Relaxed structures from a DFT study of these cases:
- the sublimation Al3(C6H18PSi2)3H6(s) → Al3(C6H18PSi2)3H6(g) (C6H18PSi2 has SMILES C[Si](C)(C)[P-][Si](C)(C)C); molecular crystal
- the sublimation 1/3 Al3(C6H18PSi2)3H6(s) → AlC6H20PSi2(g) (C6H18PSi2 has SMILES C[Si](C)(C)[P-][Si](C)(C)C); molecular crystal
- gaseous Al3(C6H18PSi2)3H6 in the saturated vapor over solid Al3(C6H18PSi2)3H6 (C6H18PSi2 has SMILES C[Si](C)(C)[P-][Si](C)(C)C); molecular crystal
- gaseous AlC6H20PSi2 in the saturated vapor over solid Al3(C6H18PSi2)3H6 (C6H18PSi2 has SMILES C[Si](C)(C)[P-][Si](C)(C)C); molecular crystal
- gaseous Al3(C6H18PSi2)3H6 (C6H18PSi2 has SMILES C[Si](C)(C)[P-][Si](C)(C)C)
- gaseous AlC6H20PSi2, the monomer of Al3(C6H18PSi2)3H6 (C6H18PSi2 has SMILES C[Si](C)(C)[P-][Si](C)(C)C)

They can include metastable forms, forms that only their symmetry keeps from distorting, and reference structures, such as a clean host or a free molecule. Many lattices were held, and may come from another functional.

The crystal (Al3(C6H18PSi2)3H6), relaxed in rev-vdW-DF2 with the lattice free:
{"group": "P6_3", "cell": {"a": 11.736, "c": 16.373}, "sites": [["Al", "6c", 0.1178, 0.4547, 0.7384], ["C", "6c", 0.0303, 0.1998, 0.1477], ["C", "6c", 0.038, 0.8308, 0.8801], ["C", "6c", 0.1135, 0.6903, 0.5448], ["C", "6c", 0.1147, 0.6352, 0.9481], ["C", "6c", 0.1453, 0.4969, 0.1366], ["C", "6c", 0.1487, 0.4667, 0.3562], ["H", "6c", 0.0081, 0.1431, 0.3305], ["H", "6c", 0.0145, 0.1743, 0.4373], ["H", "6c", 0.0301, 0.3723, 0.8158], ["H", "6c", 0.0571, 0.8976, 0.6572], ["H", "6c", 0.0591, 0.6881, 0.4892], ["H", "6c", 0.0596, 0.3944, 0.6496], ["H", "6c", 0.0722, 0.6395, 0.0074], ["H", "6c", 0.0789, 0.1957, 0.0908], ["H", "6c", 0.0894, 0.2303, 0.8861], ["H", "6c", 0.1, 0.2197, 0.1982], ["H", "6c", 0.1037, 0.5367, 0.9421], ["H", "6c", 0.1258, 0.5793, 0.1362], ["H", "6c", 0.1402, 0.613, 0.5389], ["H", "6c", 0.1586, 0.559, 0.3326], ["H", "6c", 0.1932, 0.4867, 0.4176], ["H", "6c", 0.2015, 0.5042, 0.081], ["H", "6c", 0.2046, 0.7865, 0.5479], ["H", "6c", 0.2061, 0.4371, 0.3173], ["H", "6c", 0.2081, 0.5087, 0.1895], ["H", "6c", 0.2206, 0.7085, 0.9489], ["P", "6c", 0.1369, 0.6704, 0.7465], ["Si", "6c", 0.0113, 0.6656, 0.6386], ["Si", "6c", 0.028, 0.6676, 0.8628]]}

A free molecule (3 Al, 18 C, 60 H, 3 P and 6 Si atoms), relaxed in rev-vdW-DF2:
90
pbc="F F F"
H 1.529 3.354 -1.155
H 2.515 2.175 -2.067
H 2.363 3.853 -2.649
H -1.224 4.356 -2.404
H -1.668 3.819 -4.048
H -0.256 4.875 -3.809
H 1.468 1.032 -4.814
H 0.022 1.771 -5.557
H 1.505 2.731 -5.352
H -3.577 -0.858 -1.178
H -2.603 -2.046 -2.09
H -4.218 -1.575 -2.678
H -4.031 2.041 -2.417
H -3.411 2.382 -4.056
H -4.717 1.196 -3.829
H -1.267 -1.224 -4.826
H -1.713 0.34 -5.565
H -2.939 -0.934 -5.371
H 3.712 0.706 -0.804
H 3.727 0.69 0.984
H 5.226 0.368 0.074
H 4.055 -2.044 -2.373
H 4.383 -3.531 -1.441
H 5.587 -2.223 -1.478
H 3.973 -2.045 2.535
H 4.358 -3.525 1.613
H 5.538 -2.196 1.695
H -1.395 -3.506 -0.826
H -1.392 -3.532 0.961
H -1.356 -5.06 0.045
H 1.248 -4.36 -2.386
H 2.64 -4.969 -1.449
H 1.126 -5.901 -1.498
H 1.238 -4.3 2.523
H 2.622 -4.956 1.606
H 1.093 -5.862 1.675
H 2.419 2.258 1.992
H 1.436 3.467 1.118
H 2.284 3.921 2.618
H -1.338 4.396 2.297
H -1.777 3.901 3.955
H -0.376 4.963 3.686
H -0.101 1.868 5.501
H 1.38 1.161 4.796
H 1.36 2.866 5.317
H -2.688 -1.954 1.97
H -3.683 -0.754 1.095
H -4.298 -1.507 2.589
H -4.073 2.14 2.285
H -3.512 2.469 3.948
H -4.82 1.298 3.666
H -1.844 0.431 5.493
H -1.428 -1.154 4.784
H -3.101 -0.813 5.298
H 0.036 -2.197 -2.862
H 2.165 -0.441 -2.853
H -3.186 1.694 -0.064
H -1.057 3.45 -0.054
H -0.044 -2.131 2.912
H 2.085 -0.375 2.922
C 1.822 3.024 -2.163
C -0.823 4.033 -3.377
C 0.874 1.956 -4.885
C -3.304 -1.203 -2.186
C -3.785 1.59 -3.39
C -2.06 -0.464 -4.898
C 4.134 0.208 0.082
C 4.505 -2.438 -1.45
C 4.461 -2.43 1.627
C -0.991 -4.019 0.059
C 1.544 -4.881 -1.463
C 1.528 -4.849 1.614
C 1.733 3.109 2.115
C -0.934 4.104 3.278
C 0.76 2.069 4.846
C -3.393 -1.118 2.092
C -3.868 1.684 3.265
C -2.201 -0.374 4.833
Al 0.829 -0.993 -2.15
Al -1.596 1.935 -0.046
Al 0.767 -0.942 2.195
Si 0.321 2.552 -3.19
Si -2.55 0.184 -3.202
Si 3.758 -1.632 0.076
Si 0.887 -4 0.064
Si 0.228 2.632 3.133
Si -2.644 0.264 3.12
P -0.713 0.875 -2.039
P 1.483 -1.798 0.042
P -0.77 0.923 1.997

A free molecule (3 Al, 18 C, 60 H, 3 P and 6 Si atoms), relaxed in rev-vdW-DF2:
90
pbc="F F F"
H -2.988 -2.495 -1.438
H -1.867 -2.287 -2.813
H -2.811 -3.789 -2.648
H -2.273 -4.728 0.765
H -0.856 -5.777 0.481
H -2.243 -5.837 -0.63
H 0.746 -3.8 -2.998
H 1.175 -5.087 -1.842
H -0.192 -5.313 -2.961
H 2.158 -1.55 3.094
H 3.313 -1.784 1.751
H 3.318 -2.9 3.137
H -0.2 -3.395 3.524
H -0.418 -4.885 2.571
H 0.955 -4.739 3.697
H 2.965 -4.393 -0.098
H 1.719 -5.591 0.35
H 3.087 -5.281 1.443
H 1.093 0.721 -4.307
H 0.156 2.183 -3.91
H 1.465 2.272 -5.118
H 4.86 1.966 -2.516
H 4.417 2.003 -4.239
H 4.133 0.529 -3.276
H 1.413 4.519 -2.359
H 3.132 4.49 -1.884
H 2.684 4.597 -3.604
H 1.719 0.479 2.341
H 1.757 2.235 2.598
H 3.111 1.221 3.172
H 4.405 -0.551 0.299
H 5.31 0.798 -0.408
H 5.375 0.52 1.352
H 3.04 4.143 0.703
H 4.489 3.631 -0.213
H 4.503 3.604 1.565
H -2.044 1.546 -2.875
H -1.745 -0.128 -2.366
H -3.224 0.268 -3.281
H -4.269 -1.243 -0.168
H -5.374 0.042 0.346
H -5.377 -0.494 -1.354
H -4.986 2.908 -0.266
H -3.619 3.494 -1.262
H -4.976 2.623 -2.021
H -0.524 2.677 3.555
H -1.236 1.164 4.169
H -1.845 2.742 4.751
H -5.128 1.557 2.258
H -4.714 1.909 3.953
H -4.202 0.371 3.21
H -2.101 4.549 1.696
H -3.383 4.615 2.93
H -3.791 4.194 1.248
H 3.013 -1.701 -1.434
H 0.686 -1.15 -2.815
H -0.536 -0.82 2.959
H -2.739 -1.908 1.698
H 0.314 3.601 0.986
H -0.84 3.332 -1.493
C -2.266 -3.01 -2.087
C -1.626 -5.164 -0.011
C 0.335 -4.575 -2.332
C 2.669 -2.302 2.475
C 0.33 -4.188 2.973
C 2.382 -4.805 0.74
C 1.16 1.809 -4.163
C 4.109 1.63 -3.248
C 2.41 4.143 -2.636
C 2.378 1.359 2.358
C 4.716 0.49 0.468
C 3.874 3.426 0.676
C -2.529 0.631 -2.504
C -4.731 -0.296 -0.482
C -4.337 2.671 -1.122
C -1.464 2.198 3.87
C -4.343 1.447 3.023
C -3.034 4.071 2.036
Al 1.533 -1.072 -1.451
Al -1.37 -1.069 1.607
Al -0.2 2.633 -0.193
Si -0.887 -3.829 -1.112
Si 1.439 -3.45 1.645
Si 2.392 2.271 -2.824
Si 3.256 1.649 0.72
Si -3.458 1.02 -0.915
Si -2.736 2.271 2.492
P 0.171 -2.255 0.165
P 1.686 1.288 -0.89
P -1.869 1.135 0.713

A free molecule (1 Al, 6 C, 20 H, 1 P and 2 Si atoms), relaxed in rev-vdW-DF2:
30
pbc="F F F"
H 1.215 -0.998 3.489
H 3.191 0.332 2.086
H 1.967 3.388 -0.493
H 3.171 2.184 0.03
H 3.014 2.591 -1.697
H -0.613 2.455 -2.07
H -0.74 0.757 -2.589
H 0.525 1.8 -3.277
H 2.805 -0.821 -0.761
H 1.355 -1.349 -1.653
H 2.588 -0.355 -2.465
H -2.731 0.226 2.842
H -1.549 -0.993 3.381
H -3.079 -1.51 2.629
H -3.177 0.729 -0.25
H -2.383 -0.349 -1.423
H -3.627 -0.995 -0.329
H -0.049 -2.742 1.265
H -0.301 -2.464 -0.477
H -1.601 -3.174 0.509
Al 1.651 -0.028 2.298
P 0.057 0.942 0.973
C 2.45 2.436 -0.763
C -0.031 1.565 -2.354
C 2.058 -0.514 -1.51
C -2.282 -0.749 2.597
C -2.784 -0.288 -0.4
C -0.787 -2.429 0.51
Si 1.175 1.071 -0.994
Si -1.484 -0.718 0.894

A free molecule (1 Al, 6 C, 20 H, 1 P and 2 Si atoms), relaxed in rev-vdW-DF2:
30
pbc="F F F"
H 0.196 3.305 -2.039
H 2.101 3.25 -0.038
H -1.029 -2.333 -0.318
H -2.591 -1.618 0.153
H -2.363 -2.27 -1.491
H 0.895 -0.797 -2.272
H 0.29 0.66 -3.107
H -0.429 -0.928 -3.455
H -3.555 1.038 -1.281
H -2.446 1.906 -2.371
H -3.172 0.363 -2.888
H 1.219 1.691 3.371
H 2.497 1.844 2.14
H 2.587 0.549 3.363
H -0.714 -0.745 3.337
H -0.595 -1.984 2.067
H 0.684 -1.852 3.299
H 2.852 -1.575 1.142
H 2.738 -0.332 -0.129
H 1.628 -1.726 -0.141
Al 0.733 2.71 -0.659
P -0.567 1.196 0.46
C -1.871 -1.719 -0.673
C -0.009 -0.298 -2.652
C -2.754 0.907 -2.025
C 1.9 1.123 2.718
C -0.014 -1.272 2.671
C 2.147 -1.006 0.511
Si -1.298 -0.036 -1.297
Si 0.941 -0.05 1.602
